- MoCoP (space group Pnma): r2SCAN meta-GGA electric field gradient (EFG) Vzz at molybdenum nuclei -9.61 ×10²¹ V/m², EFG asymmetry (Mo) 0.23, magnitude of the Mo quadrupole coupling constant 5.11 MHz, highest NQR transition frequency for Mo 1.52 MHz, electric field gradient (EFG) Vzz at cobalt nuclei -1.23 ×10²¹ V/m², EFG asymmetry (Co) 0.65
- C8H12N2O8Zn (space group P21/c): r²SCAN+rVV10 electric field gradient (EFG) Vzz at nitrogen nuclei -8.22 ×10²¹ V/m², EFG asymmetry (N) 0.45, magnitude of the N quadrupole coupling constant 4.06 MHz, highest NQR transition frequency for N 3.51 MHz, electric field gradient (EFG) Vzz at zinc nuclei 0.60 ×10²¹ V/m², EFG asymmetry (Zn) 0.61
- WNi2Rh (space group Pnma): r2SCAN meta-GGA electric field gradient (EFG) Vzz at tungsten nuclei 8.86 ×10²¹ V/m², EFG asymmetry (W) 0.08, electric field gradient (EFG) Vzz at rhodium nuclei -2.04 ×10²¹ V/m², EFG asymmetry (Rh) 0.60
- Ta4InSnC2 (space group P-6m2): r2SCAN meta-GGA electric field gradient (EFG) Vzz at indium nuclei -20.0 ×10²¹ V/m², EFG asymmetry (In) 0.00, magnitude of the In quadrupole coupling constant 373 MHz, highest NQR transition frequency for In 62.1 MHz, electric field gradient (EFG) Vzz at tin nuclei -22.0 ×10²¹ V/m², EFG asymmetry (Sn) 0.00